Simulation summary

[DFT-r2SCAN] triclinic Dy2Zn(SO4)2(TeO3)2 [#2] (remark: without LO-TO splitting): highest optical phonon frequency at Γ = 1165 cm-1
[r2SCAN+rVV10] tetragonal Ag2InAlSe4 [#82] (remark: without LO-TO splitting): highest optical phonon frequency at Γ = 353 cm-1
[DFT-r2SCAN] orthorhombic FeIr2 [#63] (remark: without LO-TO splitting): highest optical phonon frequency at Γ = 239 cm-1
[r2SCAN+U+rVV10] monoclinic vanadyl hydroxide (VO(OH)2) [#15] (remark: without LO-TO splitting): highest optical phonon frequency at Γ = 3096 cm-1
[DFT-r2SCAN] orthorhombic Sr2AuO3 [#71] (remark: has imaginary modes; without LO-TO splitting): highest optical phonon frequency at Γ = 538 cm-1
[r2SCAN+rVV10] trigonal Hg3SiSe2F6 [#164] (remark: has imaginary modes; without LO-TO splitting): highest optical phonon frequency at Γ = 704 cm-1
[DFT-r2SCAN] tetragonal La2Ag2O2TeSe [#99] (remark: without LO-TO splitting): highest optical phonon frequency at Γ = 421 cm-1
[DFT-r2SCAN] cubic In2Sn2O7 [#227] (remark: without LO-TO splitting): highest optical phonon frequency at Γ = 783 cm-1